{"formula": "NiAs-type aluminium phosphide", "xc": "r²SCAN-L", "volume per atom [Å³/atom]": 15.9}